| formula | system | method | remark | result |
|---|---|---|---|---|
| chlorine on an interstitial interface site of a NiSi(001) film on Si(001) | incorporated dose: 1.12x10^14 at/cm2 | r2SCAN | another sort of site lies lower; an idealized interface; this method failed its lab check | change in the conduction-band Schottky barrier with dopant segregation (doped − undoped) -0.13 eV |
| P4/mmm MnPt(101) on Ibam SiSe2(100) | - | r2SCAN+rVV10 | - | shortest interfacial contact distance 2.33 angstrom; interface dipole barrier 0.14 eV |
| Ti$_3$Al (10$\bar{1}$0) [P6$_3$/mmc] grown on HfN (100) [Fm$\bar{3}$m] | - | r2SCAN+rVV10 | - | work of interfacial separation 3.18 J m-2; shortest interfacial contact distance 2.18 angstrom; Φ(Ti$_3$Al) − Φ(HfN) 1.52 eV |
| Ni$_3$P (110) [I$\bar{4}$] grown on Bi$_2$Se$_3$ (0001) [R$\bar{3}$m] | - | r2SCAN+rVV10 | this method failed a lab check: work of separation | work of interfacial separation 0.79 J m-2 |
| WSi$_2$ (001) [I4/mmm] grown on Ti$_5$Se$_4$ (110) [I4/m] | - | r2SCAN+rVV10 | - | work of interfacial separation 1.68 J m-2; shortest interfacial contact distance 2.50 angstrom; Φ(WSi$_2$) − Φ(Ti$_5$Se$_4$) 1.10 eV |
| AlGaAs$_2$ (001) [P$\bar{4}$m2] [zincblende (100)] covered by MoN (10$\bar{1}$0) [P6$_3$mc] | - | r2SCAN+rVV10 with HSE06 band edges | this method failed a lab check: a barrier's change between two metals on one substrate | electron Schottky barrier 0.96 eV; hole Schottky barrier 0.79 eV |
| F-43m InP(110) on I-42d ZnSnP2(110) | - | r2SCAN+rVV10 with dielectric-dependent hybrid r2SCAN band edges | not checked against measurements | valence band step from ZnSnP$_2$ to InP -0.05 eV; conduction band step from ZnSnP$_2$ to InP -0.30 eV |
| ZnO (0001)–PdCoO$_2$ interface | - | r2SCAN with HSE06 band edges | this method failed its lab check | electron Schottky barrier 1.30 eV; hole Schottky barrier 1.20 eV |
| NbN (100) [Fm$\bar{3}$m] grown on InGaP$_2$ (112) [P$\bar{4}$m2] [zincblende (110)] | - | r2SCAN+rVV10 | this method failed a lab check: work of separation | work of interfacial separation 1.28 J m-2 |
| CuS$_2$ (110) [Pa$\bar{3}$] grown on HoRh (110) [Pm$\bar{3}$m] | - | r2SCAN+rVV10 | - | work of interfacial separation 3.63 J m-2; shortest interfacial contact distance 2.32 angstrom; Φ(CuS$_2$) − Φ(HoRh) 1.69 eV |
| MoO$_2$ (10$\bar{1}$) [P2$_1$/c] grown on AlInP$_2$ (100) [P$\bar{4}$m2] [zincblende (110)] | - | r2SCAN+rVV10 | - | shortest interfacial contact distance 1.67 angstrom; interface dipole barrier -0.27 eV |
| AlGaAs$_2$ (001)–VCoSi interface | - | r2SCAN | - | interfacial energy 1.99 J m-2 |